{"formula": "gas-phase ion-pair formation e⁻ + Y(SMe)3 → Y(SMe)2⁺ + SMe⁻ + e⁻", "xc": "CCSD(T)//ωB97X-D3(BJ)", "remark": "not checked against measurements", "thermochemical threshold at 0 K [eV]": 7.89}
{"formula": "alpha-cristobalite SiO2 (101) surface, single silanol coverage 4.9 /nm²", "case": "reaction O-SiMe2(OMe)* + O3 → O-SiMe(OMe)(OOOMe)* (oxidant's insertion; following O-H* + SiMe2(OMe)2 → O-SiMe2(OMe)* + MeOH; the grafted Si is bonded to one O of the surface), periodic surface cell, 1.63 nm²", "xc": "transition-state theory on rev-vdW-DF2//r²SCAN+rVV10", "remark": "not checked against measurements; a lower path may exist; one determinant describes ozone poorly", "log10 of the number of barrier crossings per second per free site from the gas at 1 Torr, 100 °C": -8.8, "log10 of the number of barrier crossings per second per free site from the gas at 1 Torr, 200 °C": -6.5, "log10 of the number of barrier crossings per second per free site from the gas at 1 Torr, 300 °C": -5.0, "log10 of the number of barrier crossings per second per free site from the gas at 1 Torr, 400 °C": -3.9, "base-10 logarithm of the rate constant (s⁻¹) at 100 °C, with the adsorbed state as the initial state": -1.6, "base-10 logarithm of the rate constant (s⁻¹) at 200 °C, with the adsorbed state as the initial state": 1.3}
{"formula": "RuO3 adsorbed on Al/Ru-terminated RuAl(110)", "xc": "detailed balance with unit sticking on r²SCAN+rVV10//rev-vdW-DF2", "remark": "the same calculation in rev-vdW-DF2 missed its lab check on binding energies; some starts fell apart, so it may be short-lived; the slab's lower magnetic state isn't used", "log10 of the thermal desorption rate constant k_des in s⁻¹ at 200 °C": -44.1, "log10 of the thermal desorption rate constant k_des in s⁻¹ at 300 °C": -33.3, "log10 of the thermal desorption rate constant k_des in s⁻¹ at 400 °C": -25.8}
{"formula": "amorphous In-Ga-Zn oxide (In:Ga:Zn = 3:1:1)", "case": "Zn atom (neighbours O at 1.94, 1.95 and 1.99 Å; H at 1.70 Å; nearest metal In at 3.04 Å; 1.7 Å from the defect) at an O vacancy holding one H (charge -1; as H on metal; the missing O was bonded to 2 In and 2 Zn; nearest metals Zn at 1.8 Å, Zn at 1.9 Å, In at 2.1 Å, In at 2.6 Å and Zn at 3.7 Å)", "xc": "LAK on r²SCAN geometries", "remark": "such values missed their lab check; a learned potential made the glass; it may ionize in a larger cell; metals trap two of the electrons, and in HSE06 such forms are almost never as stable as charge +1", "⁶⁷Zn NMR quadrupolar coupling parameter C_Q [MHz]": 6.1, "ηQ": 0.62}
{"formula": "amorphous oxide with a metal composition of In:Ga:Zn = 1:3:6", "case": "O atom (bonded to 1 In and 2 Ga; 3.27 Å from the defect) at an O vacancy (charge 0; the missing O was bonded to 1 Ga and 3 Zn; nearest metals Zn at 1.7 Å, Zn at 1.7 Å, Zn at 1.9 Å, Ga at 2.1 Å and Ga at 3.3 Å)", "xc": "DFT (r2SCAN)", "remark": "such values missed their lab check; a learned potential made the glass", "C_Q (e²qQ/h) of ¹⁷O [MHz]": 4.31, "ηQ": 0.74}
{"formula": "wurtzite GaN", "sg": "P63mc", "case": "Nb on Ga's site, charge +1, 1 unpaired electron, no free-carrier scattering, 1e20 defects/cm³", "xc": "HSE06 (partly with r²SCAN force constants) + T-matrix and Boltzmann transport", "remark": "the same calculation in r2SCAN missed its lab check on dopants that give free carriers; the defect's scattering is probably a little low; leaves out scattering by the defect's spin or reorientation; from a small supercell, whose images affect the defect strongly", "κL (⊥ c, 300 K) [W m-1 K-1]": 108, "phonon thermal conductivity parallel to the c-axis at T = 300 K [W m-1 K-1]": 102}
{"formula": "MoBr4 adsorbed on Si-terminated Mo3Si(110) precovered with 7.4 Cl per nm²", "case": "1.35 nm² cell", "xc": "rev-vdW-DF2", "remark": "the layer rearranges into a higher form than its reference, and a lower one may exist", "q_ads (Bader) [e]": 0.12, "work function shift upon adsorption [eV]": 0.23, "highest harmonic vibrational frequency of the adsorbate [cm^-1]": 270}
{"formula": "Co(0001) (clean surface)", "case": "S atom (bonded to 3 Co of the surface) of reacted COS (split into CO (on Co) and S (on Co)), surface concentration Γ = 1.19 nm⁻²", "xc": "r²SCAN on r²SCAN+rVV10 geometries", "remark": "other products may be lower", "ground-state Bader charge of S [e]": -0.59, "Q_Bader of S (final state, incl. core-hole charge) [e]": -0.52, "screening electrons gained by the adsorbate with the core hole (Bader count, which overstates charge transfer)": 0.94}
{"formula": "bare tetragonal SrTiO3(001), TiO2-ended", "case": "ordered monolayer of the phosphonic acid C8H19O3P (R-PO(OH)2 → RPO3H* + H*, R = octyl, H* on a surface anion), grafting density 3.3 molecules/nm², 1 per simulation cell", "xc": "BEEF-vdW on rev-vdW-DF2 geometries", "remark": "this kind of calculation missed its lab check; such changes were mostly too negative", "WF shift vs. uncoated substrate (flat-band vacuum-level step) [eV]": -0.85}
{"formula": "pristine Mo(110) after an uptake of 4.8 F atoms nm⁻²", "case": "recoil ejection of Mo from the surface, Mo launched straight out along the surface normal, 10×Mo-Mo + 2×Mo-F bonds, 1.37 Å under the highest atom, A = 0.84 nm², T = 0 K", "xc": "DFT (r2SCAN)", "remark": "this method missed its lab check on differences between elements' cohesive energies", "unrelaxed removal energy of neutral Mo (all atoms fixed) [eV]": 7.05}
{"formula": "amorphous In-Zn mixed oxide with a molar In-to-Zn ratio of 2:1", "case": "Zn atom (bonded to 4 O; 2.41 Å from the defect) at interstitial H (charge -1; as a hydroxyl; nearest metals Zn at 2.4 Å, In at 2.5 Å, Zn at 2.6 Å, In at 2.8 Å and In at 3.1 Å)", "xc": "LAK on r²SCAN geometries", "remark": "such values missed their lab check; a learned potential made the glass; metals trap two of the electrons, and in HSE06 such forms are almost never as stable as charge +1; includes a lasting rearrangement of the glass", "⁶⁷Zn NMR quadrupolar coupling parameter C_Q [MHz]": 10.8}
{"formula": "tetragonal TiPbO3", "sg": "P4mm", "case": "rhodium replacing lead", "xc": "r²SCAN with HSE06 band edges", "remark": "a charge may not be stable", "0–0 transition energy for electron capture starting from charge state 0 [eV]": 1.84, "reorganization energy for electron capture by the q = 0 defect [eV]": 0.57, "avg. phonon energy (e⁻ capture at q = 0) [meV]": 48, "Huang–Rhys factor S (lower bound, electron capture, q = 0)": 11.8, "classical ΔEb for nonradiative electron capture at charge 0 [eV]": 0.71, "emission FWHM at 300 K for electron capture in charge state 0 [eV]": 0.46}
{"formula": "amorphous In-Ga-Zn oxide (In:Ga:Zn = 1:1:4)", "case": "O atom (bonded to 2 In, 1 Ga and 1 Zn; 2.92 Å from the defect) at an O vacancy (charge 0; the missing O was bonded to 2 In and 2 Zn; nearest metals In at 1.5 Å, Zn at 1.8 Å, Zn at 2.2 Å, Ga at 3.0 Å and In at 3.1 Å)", "xc": "DFT (r2SCAN)", "remark": "such values missed their lab check; a learned potential made the glass", "C_Q (e²qQ/h) of ¹⁷O [MHz]": -1.71, "ηQ": 0.84}
{"formula": "single Ta adatom on monolayer h-BN under 3% of biaxial tension", "xc": "HSE06+D3(BJ)//r²SCAN+rVV10", "remark": "the same calculation in r2SCAN+rVV10 missed its lab check on metal adatoms", "Ead, free-atom reference (negative for exothermic adsorption) [eV]": -0.824}
{"formula": "gas-phase oxidative addition Ir(hfac)(CO) + N2H4 → Ir(hfac)(NH2)2(CO)", "case": "hfac: hexafluoroacetylacetonate", "xc": "ωB97M-V//ωB97X-D3(BJ)", "remark": "spin-contaminated", "Eckart-barrier tunneling enhancement factor at the highest saddle point at 100 °C": 1, "Eckart-barrier tunneling enhancement factor at the highest saddle point at 200 °C": 1, "Eckart-barrier tunneling enhancement factor at the highest saddle point at 300 °C": 1, "Eckart-barrier tunneling enhancement factor at the highest saddle point at 400 °C": 1}
{"formula": "formation of neutral [Pb(H3SiO4)(OH)(H2O)2] and H⁺ from the [Pb(H3SiO4)(H2O)3]⁺ cation in water", "case": "ligand, in any protonation state: silicate", "xc": "ωB97M-V/C-PCM//B3LYP-D4 with no outer waters and a literature proton hydration energy", "remark": "the same calculation in ωB97M-V/SMD missed its lab check", "pKa (25 °C)": 3.3}
{"formula": "reaction BCl2(NC4H8)(g) + e⁻ → BCl(NC4H8)⁺(g) + Cl⁻(g) + e⁻", "case": "ligand: pyrrolidino", "xc": "PBE0-D3(BJ)//ωB97X-D3(BJ)", "remark": "not checked against measurements", "thermochemical threshold at 0 K [eV]": 7.89}
{"formula": "amorphous Ga-Zn mixed oxide with a molar Ga-to-Zn ratio of 1:5", "case": "O atom (of a hydroxyl; neighbours Zn at 1.97 Å (which has 4 O), Zn at 2.04 Å (4 O), Zn at 2.12 Å (5 O); H at 0.987 Å; 0.99 Å from the defect) at interstitial H (charge +1; as a hydroxyl; nearest metals Zn at 2.4 Å, Zn at 2.4 Å, Zn at 2.5 Å, Zn at 2.5 Å and Zn at 2.7 Å)", "xc": "LAK ΔSCF on r²SCAN geometries", "remark": "a learned potential made the glass; without the cell's charged background, about 0.2 eV higher per unit of positive charge", "O 1s binding energy relative to the average for oxygen in the defect-free film [eV]": 1.39}
{"formula": "Al at the coincidence interface of Mo(110) with two sheets of graphene", "case": "one solute per 1.12 nm² of interface, 16:22 surface-cell match, rotation angle 6.2°, graphene under -0.1% and -2.6% in-plane strain", "xc": "r²SCAN+rVV10", "remark": "not checked against measurements; an idealized interface, with no sites tried inside the graphene", "free-surface segregation energy in molybdenum, solute on the Mo fracture surface, referenced to a bulk substitutional site (negative if bound) [eV]": -0.96}
{"formula": "zircon-type HfSiO4", "case": "lanthanum replacing hafnium, charge 0, spin 1/2, about C1 symmetry, nucleus: Hf with 8 O at 2.03 to 2.30 Å, 2.09 Å from the atom with the most spin", "xc": "DD-PBE0 on HSE06 geometries", "remark": "the defect's images may have set the spin's place", "net spin within the atom's Voronoi cell [electrons]": -0.013}
{"formula": "bixbyite In2O3", "case": "selenium replacing oxygen, charge +1, spin 1/2, about C1 symmetry, nucleus: In with 6 O at 2.11 to 2.27 Å, 4.48 Å from the atom with the most spin", "xc": "DD-PBE0 on HSE06 geometries", "remark": "this charge is never the stable one", "CQ(¹¹⁵In) [MHz]": 137, "net spin within the atom's Voronoi cell [electrons]": 0.005}
{"formula": "Ta substituting for Al at the Σ9 (221)[1-10] symmetric tilt grain boundary in CsCl-type NiAl", "case": "substituting for Al 0.2 Å from the boundary plane, one solute atom per 0.74 nm²", "xc": "DFT (r2SCAN)", "remark": "not checked against measurements", "solute binding energy relative to a substitutional site in bulk NiAl, negative if bound [eV]": -0.16}
{"formula": "hydroxylated MgO(111), with 13.1 bridging OH per nm²", "case": "C atom (in C5H5MgO3; bonded to H and 2 C; C-C 1.36 to 1.46 Å) of the adsorbed product of the step O-Mg(C5H5)* + O3 → O-Mg(C5H5O3)* (earlier: MgCp2 binds at O-H and loses Cp as CpH), coverage 1.09 per nm²", "xc": "r²SCAN ΔSCF on r²SCAN+rVV10 geometries", "remark": "its lab check passed, but had no case like this; the product may have lower forms", "C 1s core ionization energy (relative to the vacuum level of the surface with no adsorbate, calibrated using one experimental peak) [eV]": 287.81}
{"formula": "monoclinic ZrO2", "case": "strontium-nitrogen pair (Sr_Zr–N_O), charge +2, spin 1/2, on the O site with 3 Zr at a mean 2.09 Å, about C1 symmetry, nucleus: Sr with 7 O at 2.28 to 3.05 Å, part of the defect, 3.39 Å from the atom with the most spin", "xc": "hybrid DFT (HSE06)", "nuclear quadrupole coupling constant of ⁸⁷Sr [MHz]": 131, "quadrupolar asymmetry parameter ηQ": 0.55, "net spin within the atom's Voronoi cell [electrons]": 0.001}
{"formula": "the gas-phase ligand exchange Ti(N(CH3)2)2Cl2 + Zn(C2H5)2 → Ti(N(CH3)2)2(C2H5)Cl + Zn(C2H5)Cl", "xc": "ωB97M-V//ωB97X-D3(BJ)", "remark": "not checked against measurements", "molar reaction enthalpy ΔrH at T = 298 K [kJ/mol]": 22.3, "Gibbs free energy of reaction at 100 °C and 1 bar [kJ/mol]": 24.3, "Gibbs free energy of reaction at 200 °C and 1 bar [kJ/mol]": 24.8, "Gibbs free energy of reaction at 300 °C and 1 bar [kJ/mol]": 25.3, "Gibbs free energy of reaction at 400 °C and 1 bar [kJ/mol]": 25.8}
{"formula": "gaseous BH2(OH2)", "case": "name: aquadihydridoboron", "xc": "binary-encounter-Bethe (BEB) theory on G0W0 levels//ωB97X-D3(BJ)", "remark": "not checked against measurements", "σ_ion (total, electron impact, 8 eV) [Å²]": 0.283, "σ_ion (total, electron impact, 10 eV) [Å²]": 0.689, "σ_ion (total, electron impact, 12 eV) [Å²]": 1.02, "σ_ion (total, electron impact, 15 eV) [Å²]": 1.73, "σ_ion (total, electron impact, 20 eV) [Å²]": 2.92, "σ_ion (total, electron impact, 30 eV) [Å²]": 4.61}
{"formula": "ordered GeSe0.75S0.25", "sg": "P-1", "case": "molybdenum in an interstitial position, alloy with an ordered atomic arrangement", "xc": "hybrid DFT (HSE06)", "shortest Mo–S separation, defect charge +3 [angstrom]": 2.42, "shortest Mo–S separation, defect charge +2 [angstrom]": 2.40, "shortest Mo–Ge separation, defect charge 0 [angstrom]": 2.37, "shortest Mo–Ge separation, defect charge -2 [angstrom]": 2.46}
{"formula": "F dopant at the O site of amorphous Ga-Zn-O with cation ratio Ga:Zn = 1:2", "case": "O site with Ga–O = 1.77 Å and Zn–O = 1.90, 1.96 Å before defect formation, EF = E_CBM, chemical potentials from ½F2 and ½O2", "xc": "HSE06 (relaxed in HSE06)", "remark": "a learned potential made the glass; not checked against measurements; one site in one model; the ion has left its site, so it's more like an interstitial near a neutral vacancy", "energy of formation for charge state -1 [eV]": 0.33}
{"formula": "monoclinic HfO2", "sg": "P21/c", "case": "N on O's site next to a vacancy of O, on the O site with 3 Hf neighbours at a mean 2.08 Å and the O site with 3 Hf neighbours at a mean 2.08 Å, net spin 0 μB at charge +3 and 1 μB at charge +2, in a metastable form at charge +3", "xc": "HISS", "remark": "a lower electronic state was found; one charge is never the lowest (negative U); such values missed their lab check", "Eem^vert (e⁻ capture, initial q = +3) [eV]": 0.87}
{"formula": "the reaction Rh(MeCp)(chd)* → Rh(cyclo[C(CH2)CHCHCHCH])(chd)* + H* on Rh(100)", "case": "chd: 1,3-cyclohexadiene", "xc": "harmonic transition-state theory on RPBE//rev-vdW-DF2", "remark": "an adsorbate's ring lies on the surface, and has nearly left its metal", "log10(k_rev/s⁻¹) at 300 °C, per site at unit coverages": -6.5}
{"formula": "amorphous In-Zn mixed oxide with a molar In-to-Zn ratio of 1:2", "case": "O atom (bonded to 2 In and 2 Zn; 3.71 Å from the defect) at interstitial H (charge -1; as a hydroxyl; nearest metals Zn at 2.4 Å, Zn at 2.5 Å, In at 2.9 Å, Zn at 3.0 Å and In at 3.1 Å)", "xc": "DFT (r2SCAN)", "remark": "such values missed their lab check; a learned potential made the glass; it may ionize in a larger cell; metals trap two of the electrons, and in HSE06 such forms are almost never as stable as charge +1; includes a lasting rearrangement of the glass; the sign means little, as η is near 1", "C_Q (e²qQ/h) of ¹⁷O [MHz]": 1.92, "ηQ": 0.94}
{"formula": "rutile TiO2", "sg": "P42/mnm", "case": "Rh on Ti's site, net spin 3 μB at charge +2 and 2 μB at charge +1", "xc": "DD-r²SCAN", "remark": "depends on the cell's size; such values missed their lab check", "accepting-mode phonon energy ħΩ for charge state +2, along the +2/+1 configuration coordinate [meV]": 28, "relaxation energy in charge state +1, from the equilibrium geometry of charge state +2 [eV]": 0.82, "Huang–Rhys factor on the q = +1 potential energy surface, starting from the q = +2 structure": 28, "accepting-mode phonon energy ħΩ for charge state +1, along the +2/+1 configuration coordinate [meV]": 23, "emission FWHM at 0 K for electron capture in charge state +2 [eV]": 0.44}